| Formula | Space group | System | Theory | Remark | Step dipole moment per repeat unit (positive when it reduces the work function) [D] |
|---|---|---|---|---|---|
| cubic ruthenium aluminide | Pm-3m | step running along the [001] direction on the (110) facet, 1 ML step without reconstruction, from vicinal (430) (w_terrace = 14.7 Å), 2nd most stable step-edge termination at mid-range μ in PBEsol, CN_min = 8 (Ru), ΔN_Al = −0.5 per period referenced to bulk and terraces | PBEsol | such dipoles came out smaller than the few measured ones | 0.146 |
| cubic metallic lead | Fm-3m | step running along the [011] direction on the (100) facet, non-reconstructed (9 -1 1) vicinal slab, 1 ML step height, 15.7 Å terrace width | PBEsol | rough, as it depends on the slab's thickness; such dipoles came out smaller than the few measured ones | 0.033 |
| cubic titanium mononitride | Fm-3m | open ledge along [11-2] on the (111) surface terminated by the N layer, step of single-layer height, not reconstructed, (153) vicinal model, terrace width = 4.5 Å, energetically preferred edge termination (PBEsol, midpoint chemical potentials), lowest edge coordination number 3 at N, step excess ΔN_N = −1 per period with respect to bulk and terraces | r²SCAN+rVV10 on rescaled PBEsol geometries | such dipoles came out smaller than the few measured ones | 2.382 |
| scandium trialuminide | - | close-packed A-step edge (square microfacet) on the (111) face, L12 structure, unreconstructed, one layer high, from the vicinal (112) surface with terraces 6.7 Å wide, second lowest-energy edge termination in PBEsol at midway chemical potentials, whose least coordinated atom is Al with 7 neighbours, with 0.33 fewer Sc atoms per period than the crystal and its terraces would have | RPBE on rescaled PBEsol geometries | such dipoles came out smaller than the few measured ones | 0.210 |
| hexagonal ruthenium metal | P63/mmc | step running along the [-12-10] direction on the (10-10) facet, monolayer-high step on the unreconstructed (20-21) vicinal surface, 8.5 Å wide terraces with closely spaced top two planes, PBEsol minimum-energy edge termination with 8-fold coordinated Ru as its least coordinated atom | RPBE on rescaled PBEsol geometries | such dipoles came out smaller than the few measured ones | -0.040 |
| cubic copper | Fm-3m | step running along the [011] direction on the (100) facet, non-reconstructed (11 -1 1) vicinal slab, 1 ML step height, 13.9 Å terrace width | PBEsol | such dipoles came out smaller than the few measured ones | 0.036 |
| cubic iridium | Fm-3m | B step edge (close-packed, triangular microfacet) on the (111) face, non-reconstructed (775) vicinal slab, 1 ML step height, 14.9 Å terrace width | LDA on rescaled PBEsol geometries | such dipoles came out smaller than the few measured ones | 0.207 |
| cubic nickel monoaluminide | Pm-3m | step running along the [001] direction on the (110) facet, 1 ML step without reconstruction, from vicinal (430) (w_terrace = 14.2 Å), 2nd most stable step-edge termination at mid-range μ in PBEsol, CN_min = 8 (Ni), ΔN_Al = −0.5 per period referenced to bulk and terraces | PBEsol | such dipoles came out smaller than the few measured ones | 0.109 |
| molybdenum disilicide | - | step running along the [1-11] direction on the (110) facet, C11b structure, unreconstructed, one layer high, from the vicinal (3 2 -1) surface with terraces 9.8 Å wide, third lowest-energy edge termination in PBEsol at midway chemical potentials, whose least coordinated atom is Mo with 5 neighbours, with 1 fewer Si atom per period than the crystal and its terraces would have | LDA on rescaled PBEsol geometries | such dipoles came out smaller than the few measured ones | 0.385 |
| hexagonal titanium | P63/mmc | densely packed steps that alternate between A and B on the (0001) facet, unreconstructed monatomic steps, vicinal (01-19) surface, terrace width 11.3 Å, averaged over the two alternating steps | PBEsol | such dipoles came out smaller than the few measured ones | 0.382 |
| nickel disilicide | - | B step edge (close-packed, triangular microfacet) on the (111) face, fluorite structure, unreconstructed, terrace ending in a whole Si-Ni-Si layer, one layer high, from the vicinal (110) surface with terraces 4.4 Å wide, third lowest-energy edge termination in PBEsol at midway chemical potentials, whose least coordinated atom is Si with 3 neighbours, with 1 more Si atom per period than the crystal and its terraces would have | RPBE on rescaled PBEsol geometries | such dipoles came out smaller than the few measured ones | -0.155 |
| cubic aluminum | Fm-3m | step running along the [011] direction on the (100) facet, non-reconstructed (5 -1 1) vicinal slab, 1 ML step height, 7.1 Å terrace width | RPBE on rescaled PBEsol geometries | such dipoles came out smaller than the few measured ones | 0.035 |